First-principles data

We ran HSE06+D3 on BiAs3Te6 (space group R3m, rhombohedral) and found that its net magnetization is 0.00 μB/atom.
When BeCaTe2 (space group Fdd2, orthorhombic) is calculated with DFT (r2SCAN), the net magnetization is 0.00 μB/atom.
When Au3Pd4 (space group R-3m, rhombohedral) is calculated with DFT (r2SCAN) (remark: the magnetic order is undecided), the net magnetization is 0.19 μB/atom.
We ran DFT (r2SCAN) on inverse Heusler AlCoFe2 and found that its net magnetization is 1.54 μB/atom.
We ran DFT (r2SCAN) on Nd2IrAg (space group P21/m) (remark: 4f moments left out) and found that its net magnetization is 0.00 μB/atom.
When FeTlF6 (space group R-3, rhombohedral) is calculated with hybrid DFT (HSE06), the net magnetization is 0.00 μB/atom.
We ran DFT (r2SCAN) on Dy4SrBaO8 (space group Pmc21, orthorhombic) (remark: 4f moments left out) and found that its net magnetization is 0.00 μB/atom.
When Cu3PdLa2 (space group Imm2, orthorhombic) is calculated with DFT (r2SCAN), the net magnetization is 0.00 μB/atom.
When NbTiBiO6 (space group P1, triclinic) is calculated with hybrid DFT (HSE06), the net magnetization is 0.00 μB/atom.
When PdLi2H2 (space group I4/mmm, tetragonal) is calculated with r2SCAN+rVV10, the net magnetization is 0.00 μB/atom.
We ran DFT (r2SCAN) on GaPdTm (space group Pnma, orthorhombic) (remark: 4f moments left out) and found that its net magnetization is 0.00 μB/atom.
When Sn2Au2Ba (space group P4/nmm, tetragonal) is calculated with DFT (r2SCAN), the net magnetization is 0.00 μB/atom.
When ScLa4Te5 (space group R-3m, rhombohedral) is calculated with r2SCAN+rVV10, the net magnetization is 0.00 μB/atom.
We ran r2SCAN+U on Nb6Mg3O11 (space group P-3m1, trigonal) and found that its net magnetization is 0.00 μB/atom.
We ran r2SCAN+rVV10 on CuAu-type GaInP2 and found that its net magnetization is 0.00 μB/atom.
When Sc2SeS (space group R3m) is calculated with DFT (r2SCAN), the net magnetization is 0.00 μB/atom.
When Sr3Ge2O7 (space group I4/mmm) is calculated with hybrid DFT (HSE06), the net magnetization is 0.00 μB/atom.
When HgMg2Te3 (space group Cmc21, orthorhombic) is calculated with DFT (r2SCAN), the net magnetization is 0.00 μB/atom.
When Na6OTe2 (space group P-3m1, trigonal) is calculated with DFT (r2SCAN), the net magnetization is 0.00 μB/atom.
We ran DFT (r2SCAN) on Ga2Hf3N (space group P4132, cubic) (remark: the magnetic order is undecided) and found that its net magnetization is 0.08 μB/atom.
When Fe3Na5Sb2O10 (space group P1, triclinic) is calculated with r2SCAN+U (remark: the magnetic order is undecided), the net magnetization is 0.20 μB/atom.
We ran DFT (r2SCAN) on Re2MoTi (space group Fm-3m, cubic) and found that its net magnetization is 0.00 μB/atom.
When MgSb2Se4 (space group Cmc21, orthorhombic) is calculated with r2SCAN+rVV10, the net magnetization is 0.00 μB/atom.
When MoWSi4 (space group P4/mmm, tetragonal) is calculated with DFT (r2SCAN), the net magnetization is 0.00 μB/atom.